formula; system; method; remark; result
hydrogen impurity at the CSL Σ5 (310)[001] symmetric tilt boundary in fcc copper; solute concentration at the boundary of 1 atom/0.81 nm²; DFT-r2SCAN; this method missed its lab check; minimum segregation energy over all sites, relative to an interstitial site in bulk Cu (negative if bound) -0.23 eV
H impurity at the coincidence-matched Cu(111)/Ta(110) (bcc) heterointerface; solute coverage 1 atom per 0.78 nm², 14:10 coincidence cell, 10.2° rotation, Ta strained 3.1% and -2.7%; RPBE; "not checked against measurements; an idealized interface, with no sites tried inside the Ta"; minimum segregation energy over all sites, relative to an interstitial site in bulk Cu (negative if bound) -0.75 eV
C at the coincidence interface of Cu(111) with Ta-terminated trigonal Ta2N(0001); one solute atom per 0.72 nm², matched at 13:9 surface cells, rotated by 13.9°, Ta2N strained by -1.2% and -1.2%; RPBE; "not checked against measurements; an idealized interface, with no sites tried inside the Ta2N"; minimum segregation energy over all sites, relative to an interstitial site in bulk Cu (negative if bound) -1.94 eV
H at the Cu(111)/Ru(0001) coincidence interface; solute coverage 1 atom per 0.72 nm², 13:12 coincidence cell, 16.1° rotation, Ru strained -2.7% and -2.7%; DFT-r2SCAN; "not checked against measurements; an idealized interface, with no sites tried inside the Ru"; minimum segregation energy over all sites, relative to an interstitial site in bulk Cu (negative if bound) -0.34 eV
O segregant at the coincidence interface between Cu(111) and β-Si3N4(0001); area per solute 0.50 nm², supercell with 9:1 surface cells, rotation angle 0°, in-plane strains in Si3N4 of -0.3% and -0.3%; DFT-PBEsol; "not checked against measurements; an idealized interface, with no sites tried inside the Si3N4"; minimum segregation energy over all sites, relative to an interstitial site in bulk Cu (negative if bound) -2.67 eV
O at the coincidence interface of Cu(111) with Al-terminated α-Al2O3(0001); substituting on the most open Cu site, one solute atom per 0.72 nm², matched at 13:4 surface cells, rotated by 13.9°, Al2O3 strained by -4.2% and -4.2%; DFT-r2SCAN; "not checked against measurements; an idealized interface, with no sites tried inside the Al2O3; the cell's two interfaces act on each other across the thin layer"; energy change on moving the solute from an interstitial site in bulk Cu to the segregation site -0.14 eV
Cu(111)/Si-terminated 3C-SiC(111) coincidence interface containing H; area per solute 0.72 nm², supercell with 13:9 surface cells, rotation angle 13.9°, in-plane strains in SiC of -1.4% and -1.4%; RPBE; "not checked against measurements; an idealized interface, with no sites tried inside the SiC"; minimum segregation energy over all sites, relative to an interstitial site in bulk Cu (negative if bound) -0.15 eV
H at the Cu/SiO2 coincidence phase boundary, (111) plane of Cu against the O-terminated (0001) plane of α-quartz SiO2; area per solute 0.66 nm², supercell with 4:1 surface cells, rotation angle 0°, in-plane strains in SiO2 of 2.8% and 2.8%; DFT-r2SCAN; "not checked against measurements; an idealized interface, with no sites tried inside the SiO2"; minimum segregation energy over all sites, relative to an interstitial site in bulk Cu (negative if bound) -1.19 eV